Calculated properties

- rutile GeO2 (space group P42/mnm), N on O's site next to N on O's site, charge 0, spin 1, about C2h symmetry, nucleus: N with 3 Ge at 1.91 to 1.94 Å, part of the defect and with the most spin, mean of 2 alike: r²SCAN on HSE06 geometries quadrupolar coupling constant CQ for nitrogen-14 3.67 MHz, net spin within the atom's Voronoi cell 0.875 electrons
- 4H-SiC, S_C-V_Si, hexagonal C site plus cubic (k) Si site, M(q = 0) = 2 μ_B, M(q = -1) = 1 μ_B: DD-r²SCAN + one-dimensional multiphonon theory with HSE06 coupling (remark: the spin is unsure; from an extrapolated curve; other routes probably dominate; such values missed their lab check badly, and real capture can be far faster) direct nonradiative multiphonon hole capture cross section at T = 300 K, initial charge state -1 1.8e-23 cm²
- Mo3Si (space group Pm-3n), interstitial S, most stable site, S taken from S2 gas: RPBE on rescaled r²SCAN geometries (remark: not checked against measurements) solution energy without ZPE correction 4.94 eV, solution energy E_sol with r²SCAN ZPE 5.00 eV
- zinc-blende Si0.5Ge0.5, Cu_Si, an ordered alloy, charge -1, atom: Ge with 1 Cu at 2.31 Å and 3 Si at 2.37 to 2.41 Å, 2.3 Å from the defect: r²SCAN ΔSCF (remark: such values missed their lab check; the ground state's spin is unsure; one k-point can split like atoms by about 0.3 eV) Ge 2p core-level binding energy shift from the defect-free crystal -1.00 eV, initial-state Ge 2p binding-energy shift with respect to the pristine crystal -0.90 eV, final-state contribution to the Ge 2p core-level shift relative to the perfect crystal -0.10 eV
- monoclinic ZrO2 (space group P21/c), Cl on O's site next to interstitial H, charge -1, spin 1/2, on the O site with 3 Zr at a mean 2.09 Å, about C1 symmetry, nucleus: Zr with 7 O at 2.05 to 2.34 Å and 1 Cl at 3.28 Å, 4.02 Å from the atom with the most spin: HSE06 (remark: hardly checked against measurements for such a metal; much of the isotropic part may be the PAW potential's error; the isotropic part is numerically unsure by about 3 MHz; the orbital term is left out, and may be large; the isotropic part lacks core polarization) ⁹¹Zr principal hyperfine coupling constant of smallest magnitude 2.50 MHz, A(⁹¹Zr) principal value (middle in magnitude) 3.82 MHz, largest-magnitude principal value of the ⁹¹Zr hyperfine tensor 5.85 MHz
- freestanding (110)-oriented monoclinic Hf0.5Zr0.5O2 (P21/c) thin film with a thickness of 8 cation layers, Hf and Zr on alternating planes, each surface covered with 1 HF per 38 Å² cell: r²SCAN+rVV10 (remark: not checked against measurements; sensitive to the arrangement of H) avg. cation Bader charge, cation layer no. 1 from higher-vacuum-level surface 2.64 e, avg. cation Bader charge, cation layer no. 2 from higher-vacuum-level surface 2.67 e, avg. cation Bader charge, cation layer no. 3 from higher-vacuum-level surface 2.66 e, avg. cation Bader charge, cation layer no. 4 from higher-vacuum-level surface 2.66 e, avg. cation Bader charge, cation layer no. 5 from higher-vacuum-level surface 2.66 e, avg. cation Bader charge, cation layer no. 6 from higher-vacuum-level surface 2.66 e
- single Mn adatom at a close-packed step of V(110): transition-state theory on PBEsol (remark: the same calculation in r2SCAN+rVV10 missed its lab check on barriers; a lower route may have been missed; the program warned about an electronic state; functionals disagree on its spin) Γ_hop per path for step descent at 25 °C 3.2e-08 s⁻¹, Γ_hop per path for step descent at 100 °C 0.00045 s⁻¹, Γ_hop per path for step descent at 250 °C 23 s⁻¹, Γ_hop per path for step descent at 400 °C 9700 s⁻¹
- cubic RuAl intermetallic (space group Pm-3m), vanadium diffusing by the vacancy mechanism, from substitutional V on the Ru sublattice plus an Ru vacancy, the most stable pair having V on an Al site: PBEsol on r²SCAN geometries (remark: the same calculation in r2SCAN missed its lab check; an upper bound) Ea for diffusion at constant cv 1.66 eV
- aqueous-phase H2O2 oxidation of the Si(SiH3)2(OH)-SiH3 cluster model of Si at its Si-Si bond, 1 M etchant, +4 explicit H2O, multi-step oxidation: LC-ωPBE-D3(BJ)/SMD//B3LYP-D4 (remark: this method missed its lab check) G_rel of the reactant complex (RC) at 25 °C, with the infinitely separated reactants set to zero 16.9 kJ/mol, ΔG(separated reactants → intermediate adduct) at 25 °C 84.8 kJ/mol, free energy of the second transition state (Si–O bond forming, Si–Si and O–O bonds breaking, hydrogen transfer) with respect to the isolated reactants at 25 °C 106.0 kJ/mol, relative free energy of the product complex (PC) at 25 °C, with the sum of the isolated reactants set to zero -489.9 kJ/mol
- 2×1-reconstructed (100) face of germanium with one hydrogen atom chemisorbed on every dimer atom, band of the umbrella of CH3 bonded to N (one mode per cell) at the reacting site after the step Ge-H* + Hf(NEtMe)4 → Ge-NEtMe* + HfH(NEtMe)3, 1.3 nm² per periodic cell: rev-vdW-DF2 (remark: not checked against measurements; the product may have lower forms) IR intensity per cell from the dynamic dipole normal to the surface 1.0 km/mol
- non-crystalline InGaZnO4 formed by cooling at 3 kelvin per picosecond, H atom (neighbours Zn at 1.57 Å (which has 3 O), Zn at 1.80 Å (3 O); nearest O at 2.19 and 2.84 Å) at an O vacancy holding one H (charge 0; as H on metal; the missing O was bonded to 2 In and 1 Zn; nearest metals In at 1.9 Å, In at 2.1 Å, Zn at 2.1 Å, Ga at 3.3 Å and Zn at 3.4 Å): HSE06 on r²SCAN geometries (remark: a learned potential made the glass; it may ionize in a larger cell; this form is never the stable one in HSE06) Ns↑ − Ns↓ in the atom's PAW sphere 0.018 electrons
- trigonal Cu2Al3 intermetallic (space group P-3m1), free-standing 0.43 nm thick (10-10) film, 4 atomic layers, Al-terminated on both sides, T = 300 K, transport along [1-210]: r2SCAN (remark: not checked against measurements) ballistic Landauer conductance per unit width at μ − EF = -0.2 eV 6.82 G₀/nm, ballistic Landauer conductance per unit width at μ − EF = -0.1 eV 6.85 G₀/nm, ballistic Landauer conductance per unit width at μ − EF = +0.1 eV 6.52 G₀/nm, ballistic Landauer conductance per unit width at μ − EF = +0.2 eV 5.56 G₀/nm